compound & symmetry & theory & result \\
\hline
InAgLiF$_6$ & #102 & r2SCAN & mean Ag spin magnetic moment including the spin polarization it induces 1 Bohr magnetons \\
MnRb$_3$Cl$_5$ & #140 & r²SCAN+U+rVV10 & mean Mn spin magnetic moment including the spin polarization it induces 5 Bohr magnetons \\
TiCr$_2$In$_2$S$_6$ & #12 & r2SCAN & mean Cr spin magnetic moment including the spin polarization it induces 3 Bohr magnetons \\
LiBa3OsO6 & R-3c & r2SCAN & mean Os spin magnetic moment including the spin polarization it induces 2.91 Bohr magnetons \\
CoCa$_2$SbO$_6$ & #11 & r2SCAN & mean Co spin magnetic moment including the spin polarization it induces 3.77 Bohr magnetons \\
LiNbO3-type ScFeO$_3$ & - & r2SCAN & mean Fe spin magnetic moment including the spin polarization it induces 4.74 Bohr magnetons \\
MoRbCl$_6$ & #15 & r²SCAN+U+rVV10 & mean Mo spin magnetic moment including the spin polarization it induces 1 Bohr magnetons \\
EuK$_2$Br$_4$ & #55 & r²SCAN+U & mean Eu spin magnetic moment including the spin polarization it induces 6.97 Bohr magnetons \\